Computed values

Q: What does r²SCAN+D3(BJ) give for RuI₃ [P3̄1m]?
A: The lattice parameter a is 6.823 angstrom and the c is 6.511 angstrom.

Task: estimate the r2SCAN result for Zn substituting for Cu in CoCuAl2 [Fm-3m] (1 in 8).
Answer: density of states N(E) averaged over approximately EF ± 0.4 eV 0.499 states/eV per atom

Q: What does HISS give for a neutral Cu-on-Pt antisite (site 3 of 3) in Pt5Cu7 [C2/m] (36-atom cell)?
A: The density of states N(E) averaged over approximately EF ± 0.4 eV is 0.291 states/eV per atom.

Task: estimate the HSE06 result for the (100) surface of Ag₄ZnIn₂ [C2/m] (11.9 Å thick) (remark: doubtful: it includes the strain energy of another functional's geometry).
Answer: specific surface energy 0.70 J m-2

Q: What does r2SCAN give for BePbSb₂ [I4̄2d]?
A: The mean atomic volume is 29.4 Å³ per atom.

Task: estimate the r2SCAN result for the (110) surface of double perovskite Ba₂CdTeO₆ (8.8 Å thick).
Answer: electron affinity χ 4.49 eV

Task: estimate the HSE06 result for the (010) surface of CoAsS [Pca21] (16.5 Å film).
Answer: ionization energy 5.55 eV

Q: What does PBEsol give for Li3VO4 [P2/c]?
A: The ΔEf is -2.37 eV atom⁻¹.

Q: What does HSE03 give for a (110)-cut slab of Ba₂MgAu (film thickness ~8 Å, plane indexed on the ordered lattice)?
A: The workfunction is 2.43 eV.

Task: estimate the r2SCAN result for the (0001) surface of Pt₃Te₈ [R3̄] (3.6 Å thick) (remark: doubtful).
Answer: density of states N(E) averaged over approximately EF ± 0.2 eV 0.349 states/eV per atom

Q: What does AM05 give for P incorporated on the O sublattice (4-fold site) in fergusonite LuNbO₄ (P doping level: 12.5%)?
A: The total magnetic moment per cell is 0.999 μB and the largest on-site spin moment is 0.281 μB.

Q: What does SCAN+rVV10 give for the (110) surface of Au₄Al₃ [I4/mmm] (4.9 Å thick)?
A: The density of states N(E) averaged over approximately EF ± 0.2 eV is 0.342 states/eV per atom.